Simulation summary

[r²SCAN+rVV10 with HSE06 band edges] MoS2 (P63/mmc), O on S's site, in the growth that favours it most (remark: The perfect crystal gains by a distortion that a defect or a carrier set off in another calculation, so it is probably unstable at 0 K, and these numbers are for the undistorted form): defect formation energy of the 0 charge state for E_F at the valence band edge = 0.45 eV, defect formation energy of the -1 charge state for E_F at the valence band edge = 2.37 eV, defect formation energy of the -2 charge state for E_F at the valence band edge = 4.18 eV
[r²SCAN with HSE06 band edges] K2TeO3 (P-3), K vacancy, site 1b at 0 0 0.5, in the growth that favours it most (remark: further charges may be stable): defect formation energy of the +1 charge state for E_F at the valence band edge = 1.92 eV, defect formation energy of the 0 charge state for E_F at the valence band edge = 1.39 eV, defect formation energy of the -1 charge state for E_F at the valence band edge = 2.86 eV